| formula | case | functional | remark | core-level Ir 4f7/2 binding energy (from the Fermi level, calibrated to one measured line) [eV] | core-level Ir 4f7/2 binding-energy shift (relative to the substrate's own line) [eV] | initial-state part of the Ir 4f7/2 shift (relative to the substrate's own line) [eV] | final-state (screening) part of the Ir 4f7/2 shift (relative to the substrate's own line) [eV] |
|---|---|---|---|---|---|---|---|
| Ir(111) with a quarter monolayer of O adsorbed at fcc hollows in a (2×2) pattern | surface Ir atom (bonded to 9 Ir, and to F of the adsorbate; 1.2 Å below the adsorbate-free surface's top heavy atom; one of 2 alike) beside reacted SF4 (split into F2OS (with O from the slab, on Ir) and 2 × F (on Ir)), at a coverage of 0.98/nm² | r²SCAN ΔSCF on r²SCAN+rVV10 geometries | its lab check passed, but had no case like this; other products may be lower | 60.82 | 0.01 | 0.01 | 0.00 |